* HfO2 (Pca21), vacancy of O next to interstitial H, charge -1, at a 4-fold site of O, C1 symmetry, local vibrational mode: the 3rd highest of 3: HSE06 at r2SCAN's lattice harmonic vibrational wavenumber 1033 1/cm
* rhombohedral LaAlO3 (R-3c), interstitial Co: r2SCAN with HSE06 band edges (remark: a lower state may be missing; such peaks were too low in GaN) emission peak energy for radiative electron capture in charge state +2 2.29 eV
* underdense amorphous InGaZnO4 of density 5.53 g/cm³, In atom (bonded to 5 O; 2.81 Å from the defect) at an O vacancy with one H 3.2 Å away (charge -1; as H on metal; the missing O was bonded to 3 In and 1 Ga; the metals nearest to the vacant site are Zn at 1.4 Å, In at 1.8 Å, In at 2.3 Å, Ga at 3.0 Å and Ga at 3.5 Å): DFT (r2SCAN) (remark: such values missed their lab check, which had only other elements; a learned potential made the glass; metals trap two of the electrons, and in HSE06 such forms are almost never as stable as charge +1; includes a lasting rearrangement of the glass; the sign means little, as η is near 1) ¹¹⁵In NMR quadrupolar coupling parameter C_Q -194 MHz, quadrupolar asymmetry 0.96
* oxidative addition Ru(CO)3(g) + HBr(g) → RuHBr(CO)3(g): ωB97X-D3(BJ) Hirshfeld charge of Ru in the first reactant 0.20 e, reacting Br-H bond distance in reactant 2 1.42 Å, Br–H Mayer bond order in the second reactant (reacting bond) 0.99, q(Br) (Hirshfeld, second reactant) -0.10 e